With DFT-r2SCAN, we obtain for the (100) surface of BiIrS (P213) a surface energy of 0.99 J/m2.
Calculations on the (001) facet of scandium ruthenium carbide (Sc3RuC4) (Immm) with DFT-r2SCAN yield a surface energy of 1.90 J/m2.
With DFT-PBEsol, we obtain for the (001) facet of lanthanum nickel germanide (La3Ni2Ge2) (Pbcm) (spin-unpolarized) a surface energy of 1.00 J/m2.
Calculations on the (121) facet of orthorhombic perovskite samarium orthoferrite with DFT-r2SCAN yield a surface energy of 1.26 J/m2.
With DFT-r2SCAN, we obtain for the (11-20) facet of intermetallic Th2TiAl3 (R-3m) a surface energy of 1.47 J/m2.
With r²SCAN+rVV10, we obtain for the (100) facet of gadolinium cadmium selenide (Gd2CdSe4) (Fd-3m) (remark: may be polar) a surface energy of 0.73 J/m2.
With r²SCAN+rVV10, we obtain for the (201) facet of calcium tin selenide (Ca2SnSe4) (Cmmm) a surface energy of 0.41 J/m2.
With DFT-r2SCAN, we obtain for the (211) facet of ordered Ta0.5Nb0.5Tc (Fm-3m) a surface energy of 3.24 J/m2.
With DFT-r2SCAN, we obtain for the (110) surface of ZnBeSi2N4 (Pc) (remark: may be polar) a surface energy of 2.18 J/m2.
Calculations on the (001) facet of intermetallic CePd2Al2 (P4/nmm) with DFT-r2SCAN yield a surface energy of 1.35 J/m2.
Calculations on the (311) facet of C54-titanium disilicide with DFT-r2SCAN yield a surface energy of 1.82 J/m2.
Calculations on the (001) surface of Pd(AsF6)2 (P-1) with r²SCAN+rVV10 yield a surface energy of 0.12 J/m2.
Calculations on the (101) facet of C18H10O3NSF5 (P21) with r²SCAN+rVV10 yield a surface energy of 0.14 J/m2.
With DFT-r2SCAN, we obtain for the (11-23) facet of nickel aluminum germanide (Ni4AlGe3) (R3) (spin-unpolarized) a surface energy of 0.88 J/m2.
Calculations on the (100) surface of ZrMnAl (Amm2) with DFT-r2SCAN yield a surface energy of 1.75 J/m2.
Calculations on the (210) surface of Rb2WS4 (Pnma) with r²SCAN+rVV10 yield a surface energy of 0.26 J/m2.
With DFT-r2SCAN, we obtain for the (111) facet of sulvanite Cu3VS4 (P-43m) (remark: may be polar) a surface energy of 0.68 J/m2.
With DFT-r2SCAN, we obtain for the (0001) surface of SrCu2Ga (R-3m) a surface energy of 0.86 J/m2.
Calculations on the (100) facet of barium scandium osmium oxide (Ba2ScOsO6) (Fm-3m) with DFT-r2SCAN yield a surface energy of 1.39 J/m2.
Calculations on the (100) surface of SiTeS (C2/m) with r²SCAN+rVV10 yield a surface energy of 0.12 J/m2.
Calculations on the (001) facet of tetragonal spinel copper manganite with DFT-r2SCAN yield a surface energy of 0.74 J/m2.
With DFT-r2SCAN, we obtain for the (100) facet of dicobalt germanide (Co2Ge) (Pnma) a surface energy of 1.44 J/m2.
Calculations on the (130) facet of barium yttrium copper sulfide (BaYCuS3) (Cmcm) with DFT-r2SCAN yield a surface energy of 0.50 J/m2.
With DFT-r2SCAN, we obtain for the (100) facet of KSbO3-type Bi3Ru3O11 (remark: perhaps lowered by a distortion) a surface energy of 0.90 J/m2.